GeSi5N8 [Pm, #6], +1.2% uniaxial strain along [001] | MACE-MPA-0 (machine-learned potential) | volume 11.0 Å³/atom
Mn2Fe2N [Cmmm, #65] | r²SCAN | calculated band gap 0.00 eV
Li2ZnAl [Fm-3m] | PET-MAD-S 1.6 (machine-learned potential) | lowest optical phonon at the zone centre (negative if imaginary) 134.5 cm⁻¹
CdZnSn4O10 [Amm2, #38], -2% biaxial strain in the (010) plane | DFT-LDA | calculated smallest direct gap 1.031 eV
LiCaAgAl [F-43m, #216], at 10 GPa | GGA-PBE | volume 17.2 Å³/atom
cinnabar CdTe, on the lattice of HgTe | PET-MAD-S 1.6 (machine-learned potential) (remark: doubtful) | elastic constant C44 16.39 GPa | Poisson's ratio (Hill average) 0.305 | longitudinal speed of sound in a polycrystal 2.999 km/s | transverse speed of sound in a polycrystal 1.587 km/s | elastic Debye temperature 164.2 K [experiment: unstrained CdTe (sphalerite, F-43m): Debye temperature = 164 K (0 K); unstrained CdTe (zincblende, F-43m): Poisson's ratio = 0.41, longitudinal speed of sound = 3.35 km/s, transverse speed of sound = 1.7 km/s (300 K)]
spinel Ge3N4 | optB88-vdW | volume 10.4 Å³/atom
InAu7O4 [C2/m, #12] | r²SCAN | calculated smallest direct gap 0.885 eV
SnGeBi4Te8, two-dimensional crystal, +1.5% uniaxial strain in its plane, at right angles to a shortest lattice vector | HSE06@PBE | calculated band gap 0.94 eV
TiSiO4 [P-6m2, #187], +3% uniaxial strain along [1-100], other dimensions held | HSEsol | calculated smallest direct gap 5.580 eV
HgGa2S4 [Ama2, #40] | GGA-PBEsol | electron effective mass 0.21 m_e
Ni3CdGe4S8 [Pm] | GGA-PBE | density of states within about 0.4 eV of the Fermi level 0.540 states/eV per atom | spin polarisation near the Fermi level -8.65 % | largest spin moment on one atom 0.383 μB